* monoclinic KTaAs<sub>2</sub>O<sub>8</sub> (space group C2/m, no. 12): hybrid DFT (HSE06) calculated min. direct gap 4.66 eV, bandgap calculated with spin–orbit coupling (SOC) 4.60 eV, calculated smallest direct gap including spin–orbit coupling (SOC) 4.64 eV
* tetragonal GaPt<sub>3</sub>Sr<sub>2</sub>Si<sub>4</sub> (space group P-4m2, no. 115): DFT (r2SCAN) mean atomic volume 18 Å³ per atom